Simulation summary

| compound | system | method | remark | computed first moment of the majority-spin Tl p-derived in-gap band, measured from the VBM [eV] | computed lowest energy of the majority-spin Tl p-like state in the forbidden gap, measured from the valence-band maximum [eV] | computed upper edge of the majority-spin Tl p in-gap level relative to the VBM [eV] | majority-spin Tl p gap-state occupancy [%] | share on Tl of the majority-spin Tl p level in the gap [%] |
|---|---|---|---|---|---|---|---|---|
| 3C polytype of SiC (F-43m) with thallium substituting for 6.25% of the carbon at a dopant density of 3.0×10²¹ cm⁻³ | neutral dopants in a periodic supercell, undoped r2SCAN lattice parameters, without SOC | LAK on r²SCAN geometries | not checked against measurements; its carriers are neither clearly free nor bound; the valence band edge is ill-defined | 1.38 | 0.91 | 1.85 | 100 | 31 |